Calculated properties

[r2SCAN] VFe2Zn in No. 123: worst-axis ρ_0λ = 158 ×10⁻¹⁶ Ω m²
[r2SCAN] MnAg2Au in No. 139: worst-axis ρ_0λ = 16.9 ×10⁻¹⁶ Ω m²
[r2SCAN+rVV10] Sn6TeSe3S2 in No. 12: worst-axis ρ_0λ = 307 ×10⁻¹⁶ Ω m²
[r2SCAN] Ta2Mo9 in C2/m: worst-axis ρ_0λ = 10.1 ×10⁻¹⁶ Ω m²
[r2SCAN] CrUOSe2 in No. 12: worst-axis ρ_0λ = 137 ×10⁻¹⁶ Ω m², charge-current spin polarization P_j = 100 %
[r2SCAN+rVV10] SrAg2Sb2 in No. 129: worst-axis ρ_0λ = 144 ×10⁻¹⁶ Ω m²
[r2SCAN] CaZn5Ga7 in No. 44: worst-axis ρ_0λ = 13.1 ×10⁻¹⁶ Ω m²
[r2SCAN] Sr2NiPt2 in No. 71: worst-axis ρ_0λ = 42.9 ×10⁻¹⁶ Ω m²